RPBE run on diffusion of the Co self-interstitial along the coincidence interface of Si-terminated CoSi2(111) with Ta-terminated WC-type TaN(0001), lattices matched 7:12 by surface cells, in-plane rotation 10.9°, TaN lattice strained to fit by -2.2% and -2.2% (remark: the same calculation in r2SCAN missed its lab check; an idealized interface; may depend on the cell's width) finished: segregation energy relative to the same defect in bulk CoSi2 (negative = favourable) = -0.06 eV
DFT-PBEsol run on diffusion of the Co self-interstitial along the coincidence interface of Si-terminated CoSi2(111) with Ti(0001), CSL-type match of 7:12 surface cells, in-plane rotation 10.9°, Ti strain -2.2% and -2.2% (remark: the same calculation in r2SCAN missed its lab check; an idealized interface; the defect probably lies lower away from the interface; not relaxed in its magnetic state; the interface was relaxed in a higher electronic state) finished: segregation energy relative to the same defect in bulk CoSi2 (negative = favourable) = 0.01 eV